Simulation summary

DFT (r2SCAN) gives LaNi3Ga4 [P4/mmm, #123] an E_form of -0.5 eV/atom.